{"formula": "δ-Al3Pd2", "case": "Pb incorporated on the Al sublattice (Pb_Al) (11-fold site), 1 out of 27", "xc": "DFT-r2SCAN", "DOS within ~0.4 eV of EF [states/eV per atom]": 0.226}
{"formula": "NTaTi", "sg": "P3m1", "case": "P incorporated on the N sublattice (P_N), 1 out of 9", "xc": "r2SCAN+D3(BJ)-ATM", "energy of substitution [eV]": 3.43}